α-quartz SiO2 in P3221, Be on Si's site, charge -1, spin 1/2, about C1 symmetry, nucleus: O with 1 Si at 1.62 Å and 1 Be at 1.64 Å, 2.27 Å from the atom with the most spin by PBEsol on HSE06 geometries -> isotropic ¹⁷O hyperfine coupling a -35.4 MHz, axial ¹⁷O hyperfine coupling b (A∥ = a + 2b) -65.0 MHz, quadrupole coupling eQVzz/h of ¹⁷O -5.99 MHz, net spin on the atom (in its Voronoi cell) 0.424 electrons
diffusion of the Ti self-interstitial along the (131) twin boundary in C54 TiSi2, cell setting with a < b < c by r2SCAN (remark: not checked against measurements) -> segregation energy from the same defect in bulk TiSi2 (negative if bound) -1.17 eV
zinc-blende GaAs in F-43m, Va(Ga), spin magnetic moments of 2 and 1 μB in charge states -1 and -2, respectively by DD-r²SCAN -> mass-weighted displacement ΔQ between the charge states (-1/-2) 2.95 amu^½ Å, largest displacement of an atom between the charge states (-1/-2) 0.12 Å
transition state of the gas-phase reaction MoO2Br2 + Si(OOH)(OSiH3)3 → MoO2(OOSi(OSiH3)3)Br + HBr, singlet path; second reactant: a molecular model of a hydroperoxide; surface modeled: silica by ωB97X-D3(BJ) (remark: another of the model's groups binds in the highest saddle, which may lie too low) -> H-Br distance (forming bond) 1.62 Å, H-Br Mayer bond order (forming bond) 0.60
AlMe2(OiPr) adsorbed on Si(100)-(2×1), with one Cl on each dimer atom, coverage 0.85 per nm², reacted: split into AlC4H10OCl (with Cl from the surface, unbound) and CH3 (on Si), 1 Al-C bond opened by HSE06-D3//r²SCAN+rVV10 (remark: not checked against measurements; counts from the monomer, though the vapour can be largely dimers; other products may be lower) -> reactive adsorption energy from the gas (negative if exothermic) -1.49 eV
bare TiN(100), C atom (bonded to 3 H and In; one of 3 alike) of intact adsorbed InMe3, coverage 0.86 per nm² by RPBE ΔSCF on r²SCAN+rVV10 geometries (remark: its lab check passed, but had no case like this; the hole is probably overscreened in this small cell) -> core-level C 1s binding energy (from the Fermi level, calibrated to one measured line) 284.50 eV
amorphous Al2O3 with 7.2 OH per 100 Å² of surface, isopropanol adsorbed, in-plane cell area 1.11 nm² by transition-state theory on HSE06-D3(BJ)//r²SCAN+rVV10 (remark: not checked against measurements; one patch of a glass that a learned potential made; the slab has a lower form) -> Arrhenius activation energy of molecular desorption (250 °C) 1.06 eV, log10 of the rate constant of molecular desorption in s⁻¹ (150 °C) 4.6, log10 of the rate constant of molecular desorption in s⁻¹ (250 °C) 7.0, log10 of the rate constant of molecular desorption in s⁻¹ (350 °C) 8.6, log10 of the rate constant of molecular desorption in s⁻¹ (450 °C) 9.8
intermediate in the aqueous oxidation of the Si-Si bond of Si(SiH3)(CH3)(OH)-SiH3 (a cluster model of silicon with carbon) by HO2⁻, 3 further explicit waters, etchant at 1 mol/L, multistep oxidation; at this point: adduct by ωB97M-V/SMD//B3LYP-D4 -> Si-Si Wiberg bond order (bond to the leaving group) 0.85, intrinsic atomic orbital charge on the central Si 1.08 e, intrinsic atomic orbital charge on the leaving Si 0.25 e